formula, symmetry, system, method, remark, result
monoclinic ordered Ga0.125Al0.875N, "Cm, No. 8", "As-for-N substitution (As_N), ordered alloy, 2a site coordinated by 3 Al and 1 Ga at an average distance of 1.91 Å", hybrid DFT (HSE06), -, zero-phonon line (ZPL) for electron capture at q = +1 4.03 eV; lattice relaxation energy for electron capture by the +1 charge state 0.65 eV; average vibrational quantum for electron capture by a centre of charge +1 69 meV; lower bound on the Huang–Rhys factor S for electron capture in charge state +1 9.5; classical electron capture barrier for charge state +1 4.40 eV; peak emission energy Eem for electron capture at charge +1 (if radiative) 3.38 eV
monoclinic YAl3N4, "Cm, No. 8", "Sb-for-Al substitution (Sb_Al), alloy with ordered site occupancy, 2a crystallographic site with 4 adjacent nitrogen atoms, 1.96 Å away on average", r2SCAN with HSE06 band edges, a charge may not be stable, "ZPL for capture of a valence-band hole (initial charge state +1) 1.88 eV; Franck–Condon shift for hole capture at charge +1 1.19 eV; mean phonon energy Eph for capture of a hole by the +1 charge state 47 meV; lower limit of the Huang-Rhys parameter for hole capture at q = +1 25.3; classical hole capture barrier (q = +1) 0.10 eV; spectral width of the emission at T = 300 K (h⁺ capture, initial q = +1) 0.65 eV"
CuAu-ordered GaAlAs2, P-4m2, "P on Ga's site, an ordered alloy", r2SCAN with HSE06 band edges, -, ZPL for capture of a valence-band hole (initial charge state 0) 1.11 eV; Franck–Condon shift for hole capture at charge 0 0.97 eV; mean phonon energy Eph for capture of a hole by the 0 charge state 7 meV; lower limit of the Huang-Rhys parameter for hole capture at q = 0 140.2; classical hole capture barrier (q = 0) 0.01 eV
alpha-alumina, -, W-for-Al substitution (W_Al), DD-RSH-CAM, -, ZPL for capture of a valence-band hole (initial charge state 0) 5.35 eV; Franck–Condon shift for hole capture at charge 0 1.14 eV; mean phonon energy Eph for capture of a hole by the 0 charge state 97 meV; lower limit of the Huang-Rhys parameter for hole capture at q = 0 11.7; classical hole capture barrier (q = 0) 3.90 eV; luminescence peak if a centre of charge 0 captures a hole radiatively 4.21 eV